Calculations on LiBaYICl<sub>5</sub> [P1, #1] with HSE06 (remark: doubtful: it includes the strain energy of another functional's geometry) yield a formation energy from the elements of -2.33 eV atom⁻¹.
With LDA, we obtain for V2MoO8 [C2] (remark: doubtful: it includes the strain energy of another functional's geometry) a formation energy from the elements of -2.43 eV atom⁻¹.
Calculations on Pb<sub>3</sub>ZrTi<sub>2</sub>O<sub>9</sub> [Pm, #6] with revTPSS (remark: doubtful: it includes the strain energy of another functional's geometry) yield a formation energy from the elements of -2.38 eV atom⁻¹.
Calculations on MnFe2PdCo2 [P4mm] with HSE06 yield a formation energy from the elements of -0.42 eV atom⁻¹.
Calculations on orthorhombic BaTiO<sub>3</sub> with r²SCAN yield a formation energy from the elements of -3.41 eV atom⁻¹. Measurements on BaTiO3 (P4mm) find a formation enthalpy of -1659.8 kJ/mol (298 K).
Calculations on Sc<sub>6</sub>Bi<sub>2</sub>SbTe<sub>3</sub> [C2/m, #12] with r²SCAN yield a formation energy from the elements of -1.14 eV atom⁻¹.
With r²SCAN+rVV10, we obtain for PbBiAsSe<sub>5</sub> [P-1, #2] (remark: doubtful: it includes the strain energy of another functional's geometry) a formation energy from the elements of -0.27 eV atom⁻¹.
Calculations on TiV3C3 [R3m] with rMS-RPBEl (remark: doubtful: it includes the strain energy of another functional's geometry) yield a formation energy from the elements of -0.53 eV atom⁻¹.
With r²SCAN, we obtain for Ta<sub>3</sub>MoCo<sub>2</sub>Cu<sub>2</sub> [P4mm, #99] a formation energy from the elements of 0.08 eV atom⁻¹.
With LDA, we obtain for HgWO4 [Cmcm] (remark: doubtful: it includes the strain energy of another functional's geometry) a formation energy from the elements of -1.83 eV atom⁻¹. Experimentally, HgWO4 (C2/c) has a formation enthalpy of -937 kJ/mol (298 K).
With PBEsol, we obtain for cubic perovskite LaAlO<sub>3</sub> a formation energy from the elements of -3.41 eV atom⁻¹. As measured, La2Al2O6 (R-3c) has a formation enthalpy of -3588 kJ/mol, or -3.7185 eV/atom (298 K).
Calculations on Hg<sub>5</sub>Se<sub>4</sub>Te [R3m, #160] with AM05 yield a formation energy from the elements of -0.27 eV atom⁻¹.
With HSE06, we obtain for UAg2F8 [I4/mmm] a formation energy from the elements of -2.60 eV atom⁻¹.
Calculations on KBa<sub>2</sub>O<sub>6</sub>Br [Fm-3m, #225] with MACE-MPA-0 (machine-learned potential) yield a formation energy from the elements of -1.43 eV atom⁻¹.
Calculations on TiNbSn<sub>2</sub>S<sub>8</sub> [P2/m, #10] with BEEF-vdW (remark: doubtful: it includes the strain energy of another functional's geometry) yield a formation energy from the elements of -0.75 eV atom⁻¹.
With PBEsol, we obtain for V<sub>6</sub>Zn<sub>2</sub>N [P4/mmm, #123] a formation energy from the elements of -0.37 eV atom⁻¹.